Within r2SCAN+rVV10, a near-interfacial O_i defect in the a-HfO2/single-layer MoS2 heterostructure (0.0 Å into the monolayer MoS2 from interface 2, bonded to 1 Hf + 1 S at charge 0, bonded to 1 Hf + 1 S at charge -2) (remark: one site in one model; shallow levels aren't counted; includes a wider rearrangement of the stack) is found to have an energetically favoured charge state with the Fermi level at the valence-band maximum of single-layer MoS2 of 0.00 e and a most stable charge state for EF at the CBM of single-layer MoS2 of -2 e. Within LAK on r2SCAN geometries, an In atom (bonded to 5 O; 3.61 Å from the defect) at interstitial H (charge +1; as a hydroxyl; nearest metals In at 2.7 Å, In at 2.7 Å, In at 2.8 Å, Ga at 3.0 Å and Ga at 3.4 Å) in amorphous In-Ga mixed oxide with a molar In-to-Ga ratio of 1:1 (remark: such values missed their lab check, which had only other elements; a learned potential made the glass) is found to have a ¹¹⁵In C_Q of 244 MHz. Within r2SCAN+rVV10//rev-vdW-DF2, MoO2I2(ads) → MoO2I(ads) + I(ads) on Si-terminated Mo5Si3(110) (remark: the same calculation in rev-vdW-DF2 missed its lab check; close to its periodic image, so may depend on the cell's size; it probably has a faster way to split; no saddle, as the path falls straight to the products) is found to have a forward barrier on the proposed reaction coordinate, measured from the adsorbed reactant of 0.17 eV and an Ea,app along the proposed path (gas-phase reactant as reference) of -3.57 eV. Within HSE06 on r2SCAN+rVV10 geometries, wurtzite Zn0.67Mg0.33O with substitutional Na on 8.33% of cations, charge-compensated by O vacancies on 4.17% of the O sublattice (stress-free, one Zn28Mg16Na4O46 SQS, homogeneous ferroelectric reversal along the path through the layered-hexagonal nonpolar reference) (remark: not checked against measurements) is found to have a switching barrier Eb of 62.2 meV per formula unit. a single Cl atom adsorbed on clean InAs(110) was studied in HSE06+D3(BJ)//r2SCAN+rVV10 (remark: not checked against measurements; the program warned about an electronic state), where its adatom adsorption energy, E_ads = E(slab+atom) − E(slab) − E(atom) equals -2.244 eV. Within r2SCAN+rVV10, antipolar o-HfO2 (Pbca) with 3.12% Be cation substitution compensated by 1.56% vacancies on the O sublattice (in-plane lattice fixed to the polar phase's (001) plane at 0% biaxial strain, most stable orientation of this phase, one Hf31BeO63 special quasirandom structure) (remark: not checked against measurements) is found to have a ΔE relative to the polar Pca2_1 film of -11.5 meV per formula unit. Within r2SCAN with HSE06 band edges, Br on the O site in HfZrO4 (space group P2_1, no. 4) (ordered alloy, lattice site 2a, coordination shell Zr ×2, Hf ×1, O ×1 at avg. 2.21 Å, μi = μi(pure element)) (remark: not converged with the cell's size; not checked against measurements) is found to have a defect formation enthalpy with the Fermi energy at midgap of 5.96 eV and a favored charge state for the Fermi level at the gap center of 1 e. A C atom (bonded to H and 2 N; C-N 1.32 to 1.34 Å) of intact adsorbed 1,2,4-triazole on bare Co(0001) slab (θ = 1.19 nm⁻²) was studied in r2SCAN ΔSCF on r2SCAN+rVV10 geometries (remark: not checked against measurements; a charge-transfer final state, so the main line may lie higher), where its core-level C 1s binding-energy shift (relative to C bonded to H and 2 N in gaseous triazole, 1.32 and 1.34 Å from its heavy neighbours, after adding the adsorbate-free surface's work function) equals -1.39 eV and its final-state (screening) part of the C 1s shift (relative to C bonded to H and 2 N in gaseous triazole, 1.32 and 1.34 Å from its heavy neighbours, after adding the adsorbate-free surface's work function) equals -2.85 eV. Mo on the In site paired with an In-site vacancy in bixbyite In2O3 (charge +1, spin 1/2, on the In site with 6 O at a mean 2.18 Å and the In site with 6 O at a mean 2.19 Å, about C1 symmetry, nucleus: In with 6 O at 2.11 to 2.27 Å, 2.22 Å from the atom with the most spin) was studied in HSE06 (remark: this charge is never the stable one; the isotropic part lacks core polarization), where its A_iso(¹¹⁵In) equals -73.1 MHz and its anisotropic ¹¹⁵In hyperfine interaction constant b (A∥ = a + 2b) equals -2.57 MHz. Within PBEsol on r2SCAN geometries, Ge on the Mo site in Mo3Si (space group Pm-3n, no. 223) (Δμi ≤ 0 and vacancy E_f ≥ 0 as the only bounds on the rich limits, no limits from other compounds) (remark: not checked against measurements) is found to have a defect formation energy of dissolved Ge, Mo-rich chemical potentials, bulk Ge reference of 1.91 eV and a defect formation energy of dissolved Ge, Si-rich chemical potentials, bulk Ge reference of 1.42 eV. Within G0W0@ωB97X-D3(BJ)//ωB97X-D3(BJ), gaseous Co(acac)2 (name: bis(acetylacetonato)cobalt) (remark: not checked against measurements) is found to have an IE of occupied level 37, numbered from the top with degenerate levels merged of 17.9 eV, an IE of occupied level 38, numbered from the top with degenerate levels merged of 19.2 eV, an IE of occupied level 39, numbered from the top with degenerate levels merged of 22.5 eV, an IE of occupied level 40, numbered from the top with degenerate levels merged of 23.9 eV, an IE of occupied level 41, numbered from the top with degenerate levels merged of 24.6 eV and an IE of occupied level 42, numbered from the top with degenerate levels merged of 31.4 eV. Within rev-vdW-DF2, the reaction CC(O)O* → CO2* + C* on Ru(10-15) precovered with 14.8 O per nm² (1.35 nm² cell) (remark: this method missed its lab check on clean surfaces' barriers; the surface itself rearranges; the layer rearranges into a higher form than its reference, and a lower one may exist; the search may have missed a lower arrangement of the layer) is found to have a reverse activation barrier from the separately adsorbed products of 2.11 eV. The reaction O-H* + O-GeH3* → (O)2GeH2* + H2 (later ligand exchange; following O-H* + Ge2H6 → O-GeH3* + GeH4; the grafted Ge is bonded to one O of the surface; GeH3 = germyl) on amorphous SiO2 with a surface OH concentration of 4.1 per nm² (surface supercell of 1.45 nm²) was studied in HSE06-D3(BJ)//r2SCAN+rVV10 (remark: r2SCAN+rVV10 missed its lab check on barriers; may be largely strain; one patch of a glass that a learned potential made), where its barrier height equals 2.11 eV and its reverse activation barrier measured from the adsorbed final state equals 1.57 eV. Within harmonic transition-state theory on RPBE//rev-vdW-DF2, the reaction MoCp(CO)2(NO)* → MoCp(CO)(NO)* + CO* on Mo(111) (remark: an adsorbate's ring lies on the surface, and has nearly left its metal; it probably has a faster way to split) is found to have a log10(k1/s⁻¹), forward step, T = 200 °C of 12.5, a log10(k1/s⁻¹), forward step, T = 300 °C of 12.6 and a log10(k1/s⁻¹), forward step, T = 400 °C of 12.7. Within HSE06 on r2SCAN geometries, AlAs (space group F-43m, no. 216) (tensile axis [100], superimposed isotropic tension held at 2 GPa, remaining stresses relaxed, with the hydrostatically expanded crystal as the stress and strain reference) (remark: not checked against measurements; a rough estimate, from a coarse k-mesh) is found to have an ideal tensile strength (ITS) estimate at the critical strain from r2SCAN of 24.1 GPa. Within r²SCAN, a Ga atom (neighbours O at 1.83, 1.87, 1.97, 1.99 and 2.03 Å; nearest metal Ga at 2.92 Å; 2.38 Å from the defect) at interstitial H (charge +1; as a hydroxyl; nearest metals Ga at 2.3 Å, Ga at 2.4 Å, Ga at 2.5 Å, Ga at 2.6 Å and Ga at 3.4 Å) in amorphous Ga-Zn mixed oxide with a molar Ga-to-Zn ratio of 5:1 (remark: not checked against measurements; a learned potential made the glass; includes a lasting rearrangement of the glass; without the cell's charged background, about 0.2 eV higher per unit of positive charge; with the core hole its sign may differ) is found to have a ΔEB(Ga 1s, initial state) with respect to the pristine-film Ga average of 0.12 eV and an initial-state ΔBE(Ga 1s) vs. the same atom without the defect of 0.24 eV. The reaction Si-O + HBr → Si-Br + H-O of one molecule with one Si-O bond in amorphous Hf2Si2O5N2 (at one 1.6 Å bond picked for a low transition state and for a low product, with the attacked Si bonded to 3 O and 1 N, and the leaving O to 1 Si and 1 Hf at an angle of 137° to the bond) was studied in r2SCAN+rVV10 (remark: a learned potential made the glass; other bonds change too), where its ZPE correction to the energy of the reactant complex (relative to the isolated molecule and pristine glass) equals 0.06 eV. B on the Si site paired with P on the Si site in HfSiO4 (space group I4_1/amd, no. 141) (energetically preferred configuration in each charge state) was studied in HSEsol (remark: the supercell may bias an open shell's anisotropy; not checked against measurements), where its dE_f/dε_∥ ((001) biaxial strain, tension positive, charge state +1, EF = E_VBM) equals 49 meV/%, its strain derivative of the defect formation energy for uniaxial stress along [100] (tensile strain positive), charge state +1, EF at the VBM, minimum over defect orientations equals -6 meV/% and its strain coefficient of the formation energy (tension positive) for uniaxial loading along [100] with free lateral relaxation, most positive over orientations, charge +1, Fermi level at EV equals 53 meV/%. Within RPBE//rev-vdW-DF2, Hf(NH3)I(ads) on HfN(100) with Hf/N termination (remark: the same calculation in rev-vdW-DF2 missed its lab check) is found to have a formation energy ΔEf with respect to solid hafnium and gaseous HI, NH3 and H2 of -1.18 eV. Within ωB97X-D3(BJ), the reactant-side complex (gas-phase ligand exchange, MoI4 + SiH2Cl2 → MoHI3 + SiHCl2I) (triplet spin state) is found to have a separation of the silicon and iodine atoms between which the reaction forms a bond of 3.92 angstrom and a Mayer bond order of the Si–I bond formed in the reaction of 0.00. Within harmonic transition-state theory on rev-vdW-DF2, the reaction Ni(CH3CH(CH3)NCHCHNC(CH3)CH3)(iPr-dad)* → Ni(iPr-dad)* + CH3CH(CH3)NCHCHNC(CH3)CH3* on Ni/Si-terminated NiSi(010) (axes b < a < c) (iPr-dad: 1,4-diisopropyl-1,4-diazabutadiene) (remark: this method missed its lab check on barriers; the surface itself rearranges) is found to have a common logarithm of the rate constant of the back reaction in s⁻¹ per site, at 300 °C and unit coverages of -7.2. Within r²SCAN, substitutional Si on the Al site at the RuAl(110)/Ti(0001) coincidence interface (energetically preferred site, coverage of one solute per 1.26 nm², surface cells matched 10:18, misorientation 5.3°, Ti in-plane strains -2.2% and -4.2%) (remark: an idealized interface, with no sites tried inside the Ti; a lower structure may exist; a lower, rearranged form isn't counted) is found to have a r_min(Si–Ru) measured from the solute of 2.39 angstrom, a r_min(Si–Ti) measured from the solute of 2.69 angstrom, a r_min(Si–Al) measured from the solute of 2.87 angstrom and a Voronoi volume of the Si solute of 13.0 Å³. S on O's site next to interstitial H in monoclinic HfO2 (space group P21/c) (on the O site with 3 Hf neighbours at a mean 2.08 Å, net spin 1 μB at charge +2 and 0 μB at charge +1) was studied in HISS (remark: it has rearranged away from the named sites; one charge is never the lowest (negative U); the host also self-traps holes; such values missed their lab check), where its PL band width W(0 K) for hole capture by the +1 state equals 0.49 eV. the pre-reaction complex of the gas-phase protolysis GeCl3OH + H2O → GeCl2(OH)2 + HCl (singlet spin state) was studied in PW6B95-D3(BJ)//ωB97X-D3(BJ) (remark: not checked against measurements), where its relative enthalpy ΔH at 298 K (isolated reactants taken as zero) equals -27.8 kJ mol⁻¹.